HfIrSi2 (Pmn21) by hybrid DFT (HSE06) -> average volume per atom 15.1 Å³/atom